r²SCAN run on SnZn2SiN4 in I-4, +2% biaxial strain in the (001) plane, other dimensions held finished: mean distance to the nearest neighbour = 1.889 Å, shortest distance from Si to its first shell of neighbours = 1.772 Å, longest distance from Si to its first shell of neighbours = 1.772 Å
r²SCAN run on ZnAuNiY in R3m, on the lattice of YNiCuZn finished: mean distance to the nearest neighbour = 2.564 Å, mean distance from the Au site to its 10 nearest neighbours = 2.745 Å
r²SCAN run on cubic boron arsenide, +3.6% shear strain between [110] and [001] finished: mean distance to the nearest neighbour = 2.050 Å, shortest distance from As to its first shell of neighbours = 2.050 Å, longest distance from As to its first shell of neighbours = 2.097 Å
r2SCAN+D3(BJ) run on PtHf3Se8 in P-3m1, +1.6% biaxial strain in the (0001) plane, other dimensions held finished: mean distance to the nearest neighbour = 2.641 Å, shortest distance from Pt to its first shell of neighbours = 2.530 Å, longest distance from Pt to its first shell of neighbours = 2.530 Å
r²SCAN run on rutile vanadium dioxide in P4_2/mnm, +1.5% biaxial strain in the (110) plane, other dimensions held finished: mean distance to the nearest neighbour = 1.922 Å, shortest distance from O to its first shell of neighbours = 1.917 Å, longest distance from O to its first shell of neighbours = 1.974 Å
r²SCAN run on CuBaAs2 in R-3m, on the lattice of BaRhAs2 finished: mean distance to the nearest neighbour = 2.735 Å, mean distance from the Cu site to its 6 nearest neighbours = 2.548 Å
r²SCAN run on InMo3 in P4/mmm, on the lattice of Ta3In finished: mean distance to the nearest neighbour = 2.758 Å, mean distance from the Mo site to its first shell of neighbours = 2.936 Å
r2SCAN+rVV10 run on Sn2OH2 in C2/m, on the lattice of Sn2OF2 finished: mean distance to the nearest neighbour = 1.978 Å, mean distance from the H site to its 2 nearest neighbours = 2.022 Å